Simulation summary

- Ti3Nb3Pt2 (Pmm2, #25): PBEsol θ_D from elastic constants 401.9 K